First-principles data

At the r2SCAN+U level, FeOF (Pnma) shows a mean on site force constant (Fe) of 285 N/m, a mean on site force constant (O) of 235 N/m and a mean on site force constant (F) of 108 N/m.

According to r2SCAN meta-GGA, CrSiAsO (Pmc21) has a mean on site force constant (Cr) of 176 N/m, a mean on site force constant (Si) of 275 N/m, a mean on site force constant (As) of 162 N/m and a mean on site force constant (O) of 263 N/m.

According to r2SCAN+rVV10, C2H8Br3CuNO (P-1) has a mean on site force constant (N) of 982 N/m, a mean on site force constant (H) of 246 N/m, a mean on site force constant (Cu) of 97 N/m, a mean on site force constant (C) of 835 N/m, a mean on site force constant (O) of 497 N/m and a mean on site force constant (Br) of 62 N/m.

According to r2SCAN+rVV10, GeSe (R-3m) has a mean on site force constant (Ge) of 101 N/m and a mean on site force constant (Se) of 100 N/m.

At the r2SCAN+U level, Sr4CrMoO8 (C2/m) shows a mean on site force constant (Sr) of 115 N/m, a mean on site force constant (Cr) of 367 N/m, a mean on site force constant (Mo) of 556 N/m and a mean on site force constant (O) of 177 N/m.

According to r2SCAN+rVV10, HgCd2Se2S (Cmc21) has a mean on site force constant (Hg) of 68 N/m, a mean on site force constant (Cd) of 90 N/m, a mean on site force constant (Se) of 116 N/m and a mean on site force constant (S) of 120 N/m.

At the r2SCAN+rVV10 level, HgZnSe2 (Cm) shows a mean on site force constant (Hg) of 72 N/m, a mean on site force constant (Zn) of 95 N/m and a mean on site force constant (Se) of 126 N/m.

At the r2SCAN meta-GGA level, Na2Ca(SO4)2 (C2/c) shows a mean on site force constant (Na) of 43 N/m, a mean on site force constant (Ca) of 119 N/m, a mean on site force constant (S) of 1258 N/m and a mean on site force constant (O) of 361 N/m.